Computed values

| compound | system | theory | remark | net unpaired spin inside the atomic Voronoi polyhedron [electrons] |
|---|---|---|---|---|
| m-HfO₂ | Sn-N pair (Sn_Hf–Nᵢ), charge +2, spin 1/2, about C1 symmetry, nucleus: Sn with 6 O at 2.03 to 2.29 Å, part of the defect, 3.3 Å from the atom with the most spin | DD-PBE0 on HSE06 geometries | - | 0.004 |
| GaP | substitutional Zr impurity at the Ga site (Zr_Ga), charge -1, spin 1, about Td symmetry, nucleus: P with 4 Ga at 2.35 to 2.37 Å, 4.53 Å from the atom with the most spin, mean of 12 alike | PBEsol on HSE06 geometries | a mean over unlike nuclei or directions | 0.011 |